First-principles data

According to HSE06, intermetallic TaNi₂ (space group I4/mmm) (DFT-r2SCAN optimised crystal structure) (remark: the lattice has imaginary phonons at 295 K in one or more functionals) has a ballistic conductance per area (across the (001) plane) of 0.476 ×10¹⁵ S/m², a ballistic conductance per area (across the (100) plane) of 0.543 ×10¹⁵ S/m², a ballistic conductance per area (across the (110) plane) of 0.596 ×10¹⁵ S/m², a ballistic conductance per area (across the (101) plane) of 0.542 ×10¹⁵ S/m² and a ballistic conductance per area (across the (111) plane) of 0.588 ×10¹⁵ S/m².

At the TASK level, lanthanum nickel silicide (LaNi₂Si) (space group R3̄m) (remark: not checked against measurements) shows a ballistic conductance per area (across the (0001) plane) of 0.327 ×10¹⁵ S/m², a ballistic conductance per area (across the (10-10) plane) of 0.723 ×10¹⁵ S/m², a ballistic conductance per area (across the (11-20) plane) of 0.709 ×10¹⁵ S/m², a ballistic conductance per area (across the (10-11) plane) of 0.719 ×10¹⁵ S/m² and a ballistic conductance per area (mean over all planes) of 0.617 ×10¹⁵ S/m².

At the r²SCAN level, TiP-type AsHf (DFT-r2SCAN optimised crystal structure) shows a ballistic conductance per area (across the (0001) plane) of 0.216 ×10¹⁵ S/m², a ballistic conductance per area (across the (10-10) plane) of 0.299 ×10¹⁵ S/m², a ballistic conductance per area (across the (11-20) plane) of 0.305 ×10¹⁵ S/m² and a ballistic conductance per area (across the (10-11) plane) of 0.294 ×10¹⁵ S/m².

At the TASK level, Os (space group P63/mmc) (remark: not checked against measurements) shows a ballistic conductance per area (across the (0001) plane) of 1.44 ×10¹⁵ S/m², a ballistic conductance per area (across the (10-10) plane) of 1.13 ×10¹⁵ S/m², a ballistic conductance per area (across the (11-20) plane) of 1.19 ×10¹⁵ S/m², a ballistic conductance per area (across the (10-11) plane) of 1.35 ×10¹⁵ S/m² and a ballistic conductance per area (mean over all planes) of 1.35 ×10¹⁵ S/m².